Q: What does r²SCAN give for Se_Bi (site 3 of 3) in Y4SbBi3 (space group P2/c) (1 out of 12) (remark: doubtful)?
A: The density of states within about 0.4 eV of the Fermi level is 0.168 states/eV per atom.

Q: What does LDA give for ScAcTeO6 (space group P312) (remark: doubtful: it includes the strain energy of another functional's geometry)?
A: The formation energy is -2.9 eV per atom.